When gaseous Ru(Me-amd)(CO) (name: carbonyl(N,N'-dimethylacetamidinato)ruthenium) is calculated with ωB97M-V//ωB97X-D3(BJ), the cation relaxation energy (E_relaxed − E_neutral geometry) is -0.36 eV.